Calculated properties

According to r²SCAN+rVV10 on rev-vdW-DF2 geometries, an ordered monolayer of the phosphonic acid C8H19O3P (R-PO(OH)2 → RPO3H* + ½ H2, R = octyl) on pristine (100) face of TiN (surface density 4.48 molecules per nm², 2 in each cell) (remark: not checked against measurements) has an energy of reaction per attached molecule starting from the unfunctionalised substrate and the gas (negative if downhill) of -4.01 eV and a bare-substrate work function of 2.78 eV.
At the optB88-vdW on rev-vdW-DF2 geometries level, an ordered monolayer of the sulfonic acid C18H38O3S (R-SO3H → RSO3* + ½ H2, R = octadecyl) on bare Mo(110) surface (surface density 4.77 molecules per nm², 1 in each cell) (remark: not checked against measurements) shows an energy of reaction per attached molecule starting from the unfunctionalised substrate and the gas (negative if downhill) of -4.70 eV.
At the r²SCAN+rVV10 on rev-vdW-DF2 geometries level, an ordered monolayer of the phosphonic acid C4H11O3P (R-PO(OH)2 → RPO3* + H2, R = butyl) on bare Cu(111) surface (surface density 4.55 molecules per nm², 1 in each cell) (remark: not checked against measurements) shows an energy of reaction per attached molecule starting from the unfunctionalised substrate and the gas (negative if downhill) of -1.19 eV and a bare-substrate work function of 4.96 eV.
At the BEEF-vdW on rev-vdW-DF2 geometries level, an ordered monolayer of the amine C6H7N (R-NH2 → RNH2*, R = phenyl) on pristine (111) face of Cu₂O (surface density 4.84 molecules per nm², 3 in each cell) (remark: not checked against measurements; a non-stoichiometric surface may be more stable; not every molecule is bonded to the surface; includes a rearrangement of the surface) shows an energy of reaction per attached molecule starting from the unfunctionalised substrate and the gas (negative if downhill) of -0.97 eV.